Computed values

Formula; Case; Theory; Shortest adsorbate–surface F–Cu distance [Å]
MoF6 adsorbed on the clean Cu(100) surface; coverage 0.99 per nm², intact; vdW-DF2; 2.12